| Formula | Symmetry | Case | Method | Instantaneous local magnetic moment along one axis from DMFT on the frontier bands [μ_B] |
|---|---|---|---|---|
| Sr₇Ta₄V₂O₂₁ | R32 | u: 4.1, j: 0.47, bands: r2scan, kelvin: 600 | r²SCAN+DMFT on the frontier bands at 600 K with U = 4.1 eV and J = 0.47 eV | 1 |